DFT results

[HSE06 hybrid DFT] interstitial H in a non-crystalline In-Ga-Zn mixed oxide (In:Ga:Zn = 3:2:1 by moles of metal), EF at the CBM, referenced to ½H₂ (remark: a learned potential made the glass; not checked against measurements): standard deviation of the defect formation energy across sites (q = +1) = 0.24 eV, standard deviation of the formation energy over sites in charge state -1 (only hydride configurations counted for charge -1) = 0.29 eV
[HSE06 hybrid DFT] an O vacancy in amorphous In-Ga-Zn oxide (In:Ga:Zn = 2:3:1), Fermi level at the conduction band minimum, against ½O2 (remark: a learned potential made the glass; not checked against measurements; some of its traps are shallow in r2SCAN, and may ionise in a larger cell): standard deviation of the defect formation energy across sites (q = 0) = 0.46 eV
[DD-PBE0] single H trapped at an O vacancy in amorphous Ga–Zn–O with an Ga:Zn cation ratio of 1:2, Fermi energy set to the CBM, with respect to ½O₂ and ½H₂ (remark: a learned potential made the glass; not checked against measurements): standard deviation of the defect formation energy across sites (q = +1) = 0.36 eV
[HSE06 (relaxed in HSE06)] two H sitting in one O vacancy of amorphous In-Ga oxide having In:Ga = 2:1, Fermi energy set to the CBM, with respect to ½O₂ and ½H₂ (remark: a learned potential made the glass; not checked against measurements): standard deviation of the defect formation energy across sites (q = +2) = 0.39 eV, standard deviation of the defect formation energy across sites (q = 0) = 0.14 eV
[r2SCAN meta-GGA] O_i defect in amorphous In-Ga oxide, cation ratio In:Ga = 1:1, EF at the CBM, referenced to ½O₂ (remark: a learned potential made the glass; not checked against measurements, and a related check on crystals missed): standard deviation of the defect formation energy across sites (q = 0) = 0.17 eV, standard deviation of the defect formation energy across sites (q = -2) = 0.37 eV
[DD-PBE0] amorphous In₂O₃ with one O atom replaced by N, Fermi energy set to the CBM, with respect to ½N₂ and ½O₂ (remark: a learned potential made the glass; not checked against measurements, and a related check on crystals missed): standard deviation of the defect formation energy across sites (q = +1) = 0.46 eV, standard deviation of the defect formation energy across sites (q = -1) = 0.26 eV
[HISS] F on O's site in amorphous Ga2O3, Fermi level at the conduction band minimum, against ½F2 and ½O2 (remark: a learned potential made the glass; not checked against measurements): standard deviation of the defect formation energy across sites (q = +1) = 0.41 eV, standard deviation of the defect formation energy across sites (q = -1) = 0.37 eV
[r2SCAN meta-GGA] substitutional nitrogen impurity (N_O) in an amorphous oxide of In and Zn in the atomic ratio 1:5, Fermi energy set to the CBM, with respect to ½N₂ and ½O₂ (remark: a learned potential made the glass; not checked against measurements, and a related check on crystals missed; a single hole may be bound too weakly): standard deviation of the defect formation energy across sites (q = 0) = 0.12 eV